| crystal | space group | system | method | remark | ω$_{max}$(Γ) [cm^-1] |
|---|---|---|---|---|---|
| Ti3Co | P63/mmc | - | GGA-PBEsol | without LO-TO splitting | 334 |
| tetragonal AlP | No. 136 | uniaxially strained by +1.5% along [001] | GGA-PBEsol | without LO-TO splitting | 454 |